DFT results

Sr adatom on free-standing single-layer 1H-MoS2 with a 21.8° tilt boundary of 5- and 7-fold rings containing S-S bonds, at the highest point of the minimum-energy path through the sheet | r2SCAN+rVV10 | deformation energy of the sheet 4.24 eV